r2SCAN gives VMoAs2 (space group Pmc21) a depth of absorption at 30.4 nm by TDDFT of 19.8 nm, a depth of absorption at 58.4 nm by TDDFT of 12.4 nm, a reflectance at 30.4 nm by TDDFT of 0.37 % and a reflectance at 58.4 nm by TDDFT of 27.1 %. r2SCAN gives NaFe2Mo2O8(OH)·H2O (space group Cm) a depth of absorption at 30.4 nm by TDDFT of 17.5 nm, a depth of absorption at 58.4 nm by TDDFT of 9.9 nm, a reflectance at 30.4 nm by TDDFT of 0.55 % and a reflectance at 58.4 nm by TDDFT of 5.9 %. r2SCAN gives UZrIr6 (space group P4/mmm) a depth of absorption at 30.4 nm by TDDFT of 10.9 nm, a depth of absorption at 58.4 nm by TDDFT of 4.6 nm, a reflectance at 30.4 nm by TDDFT of 3.74 % and a reflectance at 58.4 nm by TDDFT of 25.3 %. r2SCAN predicts that Y5Ir2O12 (space group C2/m) has a depth of absorption at 30.4 nm by TDDFT of 10.9 nm, a depth of absorption at 58.4 nm by TDDFT of 9.0 nm, a reflectance at 30.4 nm by TDDFT of 3.52 % and a reflectance at 58.4 nm by TDDFT of 6.3 %.